Calculations on Sc₂GeSe in R-3m (+1.12% shear deformation between [0001] and [1-100]) with HSE06 hybrid DFT yield a calculated electronic band gap of 0.0 eV.
With GW (G₀W₀@r2SCAN), we obtain for Sn5CdS6 in C2/m (on the lattice of Pb5CdS6) a calculated electronic band gap of 0.7 eV.